Calculated properties

formula & system & theory & remark & result \\
\hline
amorphous GaZnO_x (Ga/Zn = 1/5) & Zn atom (bonded to 4 O; 2.95 Å from the defect) at interstitial H (charge +1; as a hydroxyl; nearest metals Zn at 2.5 Å, Zn at 2.5 Å, Zn at 2.6 Å, Zn at 2.8 Å and Zn at 2.9 Å) & r²SCAN & such values missed their lab check; a learned potential made the glass; includes a lasting rearrangement of the glass & quadrupole coupling C_Q of ⁶⁷Zn 32.8 MHz; field-gradient asymmetry η 0.24 \\
amorphous GaZnO_x (Ga/Zn = 1/1) & Zn atom (bonded to 4 O and 1 H; to 4 O without the defect; 1.90 Å from the defect) at an O vacancy holding one H (charge -1; as H on metal; the missing O was bonded to 2 Ga and 2 Zn; nearest metals Ga at 1.1 Å, Ga at 1.7 Å, Zn at 2.3 Å, Zn at 2.4 Å and Zn at 3.5 Å) & r²SCAN & such values missed their lab check; a learned potential made the glass; metals trap two of the electrons & quadrupole coupling C_Q of ⁶⁷Zn 11.0 MHz; field-gradient asymmetry η 0.17 \\
amorphous InZnO_x (In/Zn = 1/2) & Zn atom (bonded to 3 O; to 4 O without the defect; 1.84 Å from the defect) at an O vacancy with one H 2.5 Å away (charge -1; as H on metal; the missing O was bonded to 1 In and 3 Zn; the metals nearest to the vacant site are In at 1.6 Å, Zn at 1.8 Å, Zn at 1.8 Å, Zn at 2.1 Å and In at 3.4 Å) & r²SCAN & such values missed their lab check; a learned potential made the glass; it may ionize in a larger cell; metals trap two of the electrons, and in HSE06 such forms are almost never as stable as charge +1 & quadrupole coupling C_Q of ⁶⁷Zn -13.7 MHz; field-gradient asymmetry η 0.47 \\
amorphous InZnO_x (In/Zn = 1/5) & Zn atom (bonded to 4 O at 1.95 to 2.04 Å), defect-free, quenched sample 5 & r2SCAN with semicore states & such values missed their lab check; a learned potential made the glass & quadrupole coupling C_Q of ⁶⁷Zn 34.4 MHz \\
amorphous phase of In-Ga-Zn-O with 1:3:6 cation stoichiometry & Zn atom (bonded to 4 O; 3.04 Å from the defect) at interstitial H (charge +1; as a hydroxyl; nearest metals Ga at 2.5 Å, Zn at 2.6 Å, In at 3.0 Å, Zn at 3.0 Å and Zn at 3.1 Å) & HSE06 on r2SCAN geometries & such values missed their lab check; a learned potential made the glass & quadrupole coupling C_Q of ⁶⁷Zn -25.2 MHz \\
amorphous GaZnO_x (Ga/Zn = 1/2) & Zn atom (bonded to 4 O; to 5 O without the defect; 3.68 Å from the defect) at an O vacancy holding one H (charge -1; as H on metal; the missing O was bonded to 1 Ga and 3 Zn; nearest metals Ga at 1.8 Å, Zn at 2.1 Å, Zn at 2.2 Å, Zn at 2.8 Å and Zn at 3.2 Å) & LAK on r2SCAN geometries & such values missed their lab check; a learned potential made the glass; metals trap two of the electrons, and in HSE06 such forms are almost never as stable as charge +1 & quadrupole coupling C_Q of ⁶⁷Zn -14.1 MHz \\
amorphous InZnO_x (In/Zn = 1/3) & Zn atom (bonded to 3 O; to 4 O without the defect; 2.29 Å from the defect) at an O vacancy holding two H (charge 0; as two H on metals; the missing O was bonded to 4 Zn; nearest metals Zn at 1.7 Å, Zn at 2.0 Å, Zn at 2.5 Å, Zn at 3.1 Å and Zn at 3.4 Å) & HSE06 on r2SCAN geometries & such values missed their lab check; a learned potential made the glass; includes a lasting rearrangement of the glass; the sign means little, as η is near 1 & quadrupole coupling C_Q of ⁶⁷Zn 48.0 MHz \\